Calculated properties

When Sc₇Fe₂Te₂ in Imm2, no. 44 is calculated with DFT-r2SCAN, the absolute value of the spin moment μS at the Fe site (SOC included) is 2.27 Bohr magnetons and the net spin magnetic moment including spin–orbit interaction is 1.31 μB per formula unit.

We ran r2SCAN+rVV10 shifted to the HSE06 gap on K₂Au₂UTe₄ in C2/m, no. 12 and found that its b-axis refractive index at 589 nm is 3.05, its refractive index at 589 nm for light polarized at 10° to a is 3.11 and its RI at 589 nm (10° from the c axis) is 3.20.

When LaCo₃O₆ in C2/m, no. 12 is calculated with r2SCAN + SOC, the valence-band spin splitting is 0.00 meV, the linear-in-k valence-band spin-splitting parameter is 0.00 eV Å, the conduction-electron spin splitting is 0.00 meV and the spin-splitting parameter α of the conduction band is 0.00 eV Å.

We ran r2SCAN+rVV10 shifted to the HSE06 gap on Tl2PbThSe4 in P2/m and found that its long-wavelength refractive index is 3.01, its clamped-ion dielectric permittivity ε(∞) is 9.05, its index of refraction at 589 nm is 3.54, its static electronic birefringence is 0.025, its birefringence value (Δn) at λ = 589 nm is 0.287 and its direct absorption onset at α = 1 μm⁻¹ is 2.05 eV.

We ran r2SCAN+rVV10 on SnTe₂ in P6₃mc, no. 186 and found that its tin 5s density of states at the Fermi energy per eV per tin atom is 0.066, its tin 5p density of states at the Fermi energy per eV per tin atom is 0.032, its tellurium 5s density of states at the Fermi energy per eV per tellurium atom is 0.009 and its tellurium 5p density of states at the Fermi energy per eV per tellurium atom is 0.37.

We ran DFT-r2SCAN on BaRhIrAs₂ in I4̄m2, no. 119 and found that its wavelength of the dip in reflectivity is 480 nm and its reflectance at the dip minimum is 36 %.

We ran DFT-r2SCAN on Sr6AmO8 in Fm-3m and found that its volume per atom is 18 Å^3/atom.

When LaMnRhP2 in I-4m2 is calculated with DFT-r2SCAN, the average Bader charge of La is 1.59 e, the average Bader charge of Mn is 0.83 e, the average Bader charge of Rh is -0.44 e and the average Bader charge of P is -0.99 e.